At the RPBE//rev-vdW-DF2 level, the elementary step NH$_2$NH* + * → NH$_2$N* + H* on Mo(111) (remark: not checked against measurements) shows a Δ$_r$E for separately adsorbed species of -0.13 eV.